Computed values

Compound	Space group	Case	lab value	Theory	Remark	Result
K2LiFeF6	P-3m1	-	-	PBE	doubtful	directional harmonic mean hole mass ⟨1/mh*⟩⁻¹ 8.346 m_0
LiAlS2	R-3m	-	-	mBJ	-	directional harmonic mean hole mass ⟨1/mh*⟩⁻¹ 0.730 m_0
Bi2Te3	R-3m, rhombohedral	-0.75% (0001) biaxial strain	unstrained Bi2Te3 (R-3m): hole mass = 0.21 m_e (300 K)	WC	doubtful: the gap is so narrow that the bands may be inverted	directional harmonic mean hole mass ⟨1/mh*⟩⁻¹ 0.057 m_0
Mg5ZnO6	Cmmm, orthorhombic	under 4 GPa pressure	-	PBEsol+D3(BJ)	-	directional harmonic mean hole mass ⟨1/mh*⟩⁻¹ 0.805 m_0
NbVWO8	Cm, monoclinic	-	-	r2SCAN	-	directional harmonic mean hole mass ⟨1/mh*⟩⁻¹ 2.146 m_0
Mg2Cd2ZnHgTe6	C2, monoclinic	-1% (100) biaxial strain	-	PBE+D3(BJ)	-	directional harmonic mean hole mass ⟨1/mh*⟩⁻¹ 0.176 m_0
matlockite (PbFCl)	P4/nmm	-	-	PBE	doubtful	directional harmonic mean hole mass ⟨1/mh*⟩⁻¹ 1.584 m_0
ScBiO4	I-4, tetragonal	-	-	PBEsol	doubtful	directional harmonic mean hole mass ⟨1/mh*⟩⁻¹ 7.403 m_0
ordered BiScSe1.5Te1.5	Cm, monoclinic	-	-	LDA	doubtful	directional harmonic mean hole mass ⟨1/mh*⟩⁻¹ 0.217 m_0
21R-SiC	R3m	+4.5% uniaxial strain along [1-100]	SiC (6H, P63mc): hole mass = 1 m_e (p-type, Hall measurements)	PBEsol	-	directional harmonic mean hole mass ⟨1/mh*⟩⁻¹ 0.552 m_0; E_strain 28.82 meV/atom; applied uniaxial stress (σ > 0 for tension) 19.61 GPa
La2LuAlO6	Cm, monoclinic	-	-	PBE	-	directional harmonic mean hole mass ⟨1/mh*⟩⁻¹ 1.950 m_0
RbKSe3	Cmc21, orthorhombic	-	-	PBEsol	-	directional harmonic mean hole mass ⟨1/mh*⟩⁻¹ 1.210 m_0
MgHfO3	C2/m, monoclinic	-	-	WC	-	directional harmonic mean hole mass ⟨1/mh*⟩⁻¹ 2.864 m_0
Ti4PdPt3Ge4	P-43m, cubic	-	-	LDA	-	directional harmonic mean hole mass ⟨1/mh*⟩⁻¹ 0.704 m_0
ordered Si0.75Ge0.25O2	Pmmm, orthorhombic	-	-	LDA	-	directional harmonic mean hole mass ⟨1/mh*⟩⁻¹ 1.253 m_0
InGa5Sc2N8	P-42m	-	-	r2SCAN	doubtful	directional harmonic mean hole mass ⟨1/mh*⟩⁻¹ 3.021 m_0
ordered Hf0.25Zr0.75O2	C2/c, monoclinic	-	-	PBEsol	doubtful	directional harmonic mean hole mass ⟨1/mh*⟩⁻¹ 1.676 m_0
PdAs6H12O4	C2/m, monoclinic	-	-	rev-vdW-DF2	doubtful	directional harmonic mean hole mass ⟨1/mh*⟩⁻¹ 1.932 m_0
LuLaTa2O8	P2, monoclinic	-	-	PBE	-	directional harmonic mean hole mass ⟨1/mh*⟩⁻¹ 4.211 m_0
GaAlO3	Cm, monoclinic	+2% (100) biaxial strain	-	BLYP+D3(BJ)	-	directional harmonic mean hole mass ⟨1/mh*⟩⁻¹ 3.687 m_0
InB5N3P3	Amm2, orthorhombic	-	-	r2SCAN+rVV10	-	directional harmonic mean hole mass ⟨1/mh*⟩⁻¹ 0.193 m_0
La4Y2O9	C2/m, monoclinic	-	-	PBE	doubtful	directional harmonic mean hole mass ⟨1/mh*⟩⁻¹ 1.360 m_0
ordered Ba0.5Ca0.5HfO3	I-42m, tetragonal	-	-	PBE	-	directional harmonic mean hole mass ⟨1/mh*⟩⁻¹ 1.253 m_0
Y3GaAl2N6	P3m1	-	-	PBEsol	doubtful	directional harmonic mean hole mass ⟨1/mh*⟩⁻¹ 2.641 m_0